We ran rev-vdW-DF2 on r2SCAN+rVV10 geometries on the reaction Si-O + H2 → Si-H + H-O of one molecule with one Si-O bond in phosphosilicate glass with one P to eight Si (modelled as Si32P4O74) (at one 1.62 Å bond picked as typical, with the attacked Si bonded to 4 O, and the leaving O to 2 Si at an angle of 148° to the bond) (remark: barely checked against measurements; the glass is a bond-switching model; probably about 0.2 eV too low, to judge by coupled cluster on molecules) and found that its transition-state energy relative to the gas-phase molecule and pristine glass is 2.62 eV and its ΔE‡ relative to the molecule's lowest minimum beside the bond is 2.50 eV.